DFT results

| Compound | System | Theory | Electron affinity [eV] |
|---|---|---|---|
| WMoTe4 | Cr substituting for W in a sheet, 1 in 6 | GGA-PBEsol | 3.91 |